First-principles data

formula; symmetry; case; functional; remark; result
gaseous WH(CH3)(CO)5; -; -; ωB97X-D3(BJ); -; magnitude of the dipole moment 0.37 D
reaction MoH2Cp2* + O* → MoH2(cyclo[CCHCHCHCH])(Cp)* + OH* on Mo(110); -; -; harmonic transition-state theory on RPBE//rev-vdW-DF2; -; log10(k_rev/s⁻¹) at 300 °C, per site at unit coverages 1.1
Al interstitial in amorphous SiOCN with an H content of 11%; -; charge state q = +1, electron chemical potential at midgap, average over the cells' most stable sites; PBEsol on r²SCAN geometries; "not checked against measurements; the glass is a bond-switching model"; "E_sol (ref. bulk Al) 0.63 eV; insertion energy relative to an isolated Al atom -3.18 eV"
substitutional hydrogen on an oxygen site, H_O, in amorphous indium tin zinc oxide (In:Sn:Zn = 1:1:1); -; charge -1, H coordinated by Zn at 1.65 Å and In at 1.96 Å, nearest-neighbour O of H at 2.68 Å; r2SCAN; "a learned potential made the glass; this method's wavenumbers just missed their lab check"; "ω_max of H (harmonic) 1511 cm⁻¹; Bader charge of H -0.46 e"
orthorhombic TiRuSi; Ima2; structure optimized with r2SCAN, axes chosen so that b > a > c; LAK + Boltzmann transport with a constant mean free path; not checked against measurements; "transverse ordinary magnetoresistance Δρ/ρ0 (three-axis mean, B × mean free path = 100 T·nm) 1.7 %; transverse ordinary magnetoresistance Δρ/ρ0 (three-axis mean, B × mean free path = 1000 T·nm) 42 %; relative resistivity change from orbital motion in a longitudinal magnetic field, averaged over three axes at Bℓ = 100 T nm 0.61 %; relative resistivity change from orbital motion in a longitudinal magnetic field, averaged over three axes at Bℓ = 1000 T nm 13 %"
gas-phase reaction Ni(Me-amd)2 → Ni(Me-amd)(CH3) + CH3NCNCH3; -; Me-amd: N,N'-dimethylacetamidinate; rev-vdW-DF2//PBE0-D3(BJ); "not checked against measurements; a ground state's spin is unsure"; reaction enthalpy ΔrH at T = 298 K 272.5 kJ mol⁻¹
the gas-phase reaction cyclo[CH(SiH3)CHCHCHCH] → cyclo[C(SiH2)CHCHCHCH] + H2; -; -; transition-state theory on CCSD(T)//PBE0-D3(BJ) with Lindemann falloff; the same calculation in ωB97M-V missed its lab check on main-group rates; log10(k_uni/s⁻¹) at 300 °C, 100 Pa N2 buffer gas -15.4
F_O in amorphous Ga-Zn oxide (Ga:Zn = 1:5); -; O site with d(O–Ga) = 1.84 Å and d(O–Zn) = 1.96, 2.06, 2.15 Å in the defect-free cell, εF at CBM, μ = ½E(F2) and ½E(O2); HSE06; "a learned potential made the glass; not checked against measurements; one site in one model; the ion has left its site, so it's more like an interstitial near a neutral vacancy"; E_f (q = -1) -0.09 eV